Ba2Ag2SeTeH2 (space group P4mm), on the lattice of Ba2Ag2SeTeF2
functional: DFT (r2SCAN)
remark: without LO-TO splitting
maximum zone-center phonon frequency (no LO-TO splitting): 811 cm⁻¹